Formula, Symmetry, System, Functional, Remark, Isotropic part of the nitrogen-14 hyperfine tensor [MHz], ¹⁴N anisotropic hyperfine constant b (A∥ = a + 2b) [MHz], C_Q(¹⁴N) [MHz], Voronoi spin population of the atom [electrons]
wurtzite GaN, P6₃mc, "interstitial molybdenum atom (Moᵢ), charge +3, spin 3/2, about Cs symmetry, nucleus: N with 3 Ga at 1.95 to 1.98 Å and 1 Mo at 2.04 Å, 2.04 Å from the atom with the most spin", PBEsol on HSE06 geometries, -, 0.12, -1.58, -1.13, 0.203
2H-AlN, -, "germanium–carbon defect pair (Ge_Al–C_N), charge -1, spin 1/2, about Cs symmetry, nucleus: N with 3 Al at 1.86 to 1.87 Å and 1 Ge at 2.05 Å, 2.05 Å from the atom with the most spin", DD-PBE0 on HSE06 geometries, this charge is never the stable one, 64.3, 5.32, 1.17, 0.126